{"formula": "GeO3Zn", "sg": "#62", "case": "P at the O position (P(O)) (4-fold site), site fraction 1/24", "xc": "GGA-PBEsol", "energy of substitution [eV]": 6.21}
{"formula": "In7GaAs4Sb4", "sg": "Pm", "case": "Si substituting for As (site 1 of 4), 1 in 8", "xc": "DFT-LDA", "remark": "doubtful: it includes the strain energy of another functional's geometry", "energy of substitution [eV]": 0.97}